Compound  Theory  Nearest-neighbour distance to Co at the foot of the step [Å]  q_Bader at the step foot [e]  Unsigned Hirshfeld atomic spin moment at the foot of the step [μ_B]
a single Cu adatom at an A step (with a square microfacet) of fcc Co(111)  RPBE  2.47  -0.04  0.08